Task: estimate the ωB97M-V/SMD//B3LYP-D4 with no outer waters result for the aqueous conversion of [Ru(HO2)(H2O)5]³⁺ (octahedral, triplet, ligand bound by 1 O, protonated at O) to [Ru(HO2)(H2O)5]³⁺ (octahedral, singlet, ligand bound by 1 O, protonated at O) (ligand, in any protonation state: peroxide) (remark: not checked against measurements; a structure keeps a stray imaginary mode; a ligand is largely a radical, so the oxidation state is only formal).
Answer: standard Gibbs energy difference (products − reactants) at 25 °C 29.0 kJ/mol

Task: estimate the ωB97M-V/SMD//B3LYP-D4 with no outer waters result for the aqueous conversion of [Sr(C5H7O2)(H2O)6]⁺ (dodecahedral, singlet, ligand bound by 2 carbonyl O) to [Sr(C5H7O2)(H2O)7]⁺ (tricapped trigonal prismatic, singlet, ligand bound by 2 carbonyl O) (balanced by liquid water; ligand, in any protonation state: acetylacetonate) (remark: not checked against measurements).
Answer: standard Gibbs energy difference (products − reactants) at 25 °C 10.2 kJ/mol

Task: estimate the r²SCAN-D4/SMD//B3LYP-D4 with no outer waters result for the aqueous conversion of [Sn(C2O4)(OH)2(H2O)2] (octahedral, singlet, ligand bound by 2 carboxyl O) to [Sn(C2O4)(OH)2(H2O)3] (pentagonal bipyramidal, singlet, ligand bound by 2 carboxyl O) (balanced by liquid water; ligand, in any protonation state: oxalate) (remark: not checked against measurements).
Answer: standard Gibbs energy difference (products − reactants) at 25 °C 13.4 kJ/mol

Task: estimate the LC-ωPBE-D3(BJ)/SMD//B3LYP-D4 with no outer waters result for the aqueous conversion of [Cu(C2H4NO2)(H2O)4]⁺ (octahedral, doublet, ligand bound by 1 amine N and 1 carboxyl O) to [Cu(C2H4NO2)(H2O)2]⁺ (square planar, doublet, ligand bound by 1 amine N and 1 carboxyl O) (balanced by liquid water; ligand, in any protonation state: glycinate) (remark: not checked against measurements).
Answer: standard Gibbs energy difference (products − reactants) at 25 °C -3.8 kJ/mol

Q: What does r²SCAN-D4/SMD//B3LYP-D4 with no outer waters give for the aqueous conversion of [Sr(C2H3O2)(H2O)8]⁺ (capped square antiprismatic, singlet, ligand bound by 1 carboxyl O) to [Sr(C2H3O2)(H2O)7]⁺ (dodecahedral, singlet, ligand bound by 1 carboxyl O) (balanced by liquid water; ligand, in any protonation state: acetate) (remark: not checked against measurements)?
A: The standard Gibbs energy difference (products − reactants) at 25 °C is -3.2 kJ/mol.

Task: estimate the LC-ωPBE-D3(BJ)/SMD//B3LYP-D4 with no outer waters result for the aqueous conversion of [Cd(C6H4N3)(H2O)5]⁺ (octahedral, singlet, ligand bound by 1 ring N) to [Cd(C6H4N3)(H2O)4]⁺ (trigonal bipyramidal, singlet, ligand bound by 1 ring N) (balanced by liquid water; ligand, in any protonation state: benzotriazole) (remark: not checked against measurements).
Answer: standard Gibbs energy difference (products − reactants) at 25 °C 3.2 kJ/mol

Q: What does LC-ωPBE-D3(BJ)/SMD//B3LYP-D4 with no outer waters give for the aqueous conversion of [Cu(CH3O3S)(H2O)3] (roughly tetrahedral, singlet, ligand bound by 1 sulfuryl O) to [Cu(CH3O3S)(H2O)2] (T-shaped, singlet, ligand bound by 1 sulfuryl O) (balanced by liquid water; ligand, in any protonation state: methanesulfonate) (remark: not checked against measurements)?
A: The standard Gibbs energy difference (products − reactants) at 25 °C is -12.6 kJ/mol.

Q: What does ωB97M-V/SMD//B3LYP-D4 with 12 explicit outer waters and a learned potential's vibrations give for the aqueous conversion of [Co(C3H5O3)(H2O)5]⁺ (octahedral, quartet, ligand bound by 1 carboxyl O, protonated at alcohol O) to [Co(C3H5O3)(H2O)4]⁺ (octahedral, quartet, ligand bound by 1 alcohol OH and 1 carboxyl O, protonated at coordinated alcohol O) (balanced by liquid water; ligand, in any protonation state: L-lactate) (remark: not checked against measurements; unsure by about 10 kJ/mol)?
A: The standard Gibbs energy difference (products − reactants) at 25 °C is 3.0 kJ/mol.

Task: estimate the LC-ωPBE-D3(BJ)/SMD//B3LYP-D4 with no outer waters result for the aqueous conversion of [Ge(H2SiO4)(OH)4]²⁻ (trigonal bipyramidal, singlet, ligand bound by 1 O, protonated at O ×2) to [GeO(H2SiO4)(OH)2]²⁻ (tetrahedral, singlet, ligand bound by 1 O, protonated at O ×2) (balanced by liquid water; ligand, in any protonation state: silicate) (remark: not checked against measurements).
Answer: standard Gibbs energy difference (products − reactants) at 25 °C 5.1 kJ/mol

Q: What does PBE0-D3(BJ)/SMD//B3LYP-D4 with no outer waters give for the aqueous conversion of [Cu(C2H4NO2)(H2O)] (distorted T-shaped, singlet, ligand bound by 1 amine N and 1 carboxyl O) to [Cu(C2H4NO2)(H2O)2] (T-shaped, singlet, ligand bound by 1 amine N) (balanced by liquid water; ligand, in any protonation state: glycinate) (remark: not checked against measurements)?
A: The standard Gibbs energy difference (products − reactants) at 25 °C is 14.7 kJ/mol.

Q: What does ωB97M-V/SMD//B3LYP-D4 with no outer waters give for the aqueous conversion of [InBr(H2O)5]²⁺ (octahedral, singlet) to [InBr(H2O)6]²⁺ (pentagonal bipyramidal, singlet) (H₂O(l) used to balance the equation) (remark: not checked against measurements)?
A: The standard Gibbs energy difference (products − reactants) at 25 °C is 16.6 kJ/mol.

Q: What does ωB97M-V/SMD//B3LYP-D4 with no outer waters give for the aqueous conversion of [Cu(NH2OH)(OH)(H2O)3]⁺ (square pyramidal, doublet, ligand bound by 1 amine N, protonated at O on N) to [Cu(NH2OH)(OH)(H2O)2]⁺ (square planar, doublet, ligand bound by 1 amine N, protonated at O on N) (balanced by liquid water; ligand, in any protonation state: hydroxylamine) (remark: not checked against measurements)?
A: The standard Gibbs energy difference (products − reactants) at 25 °C is 9.7 kJ/mol.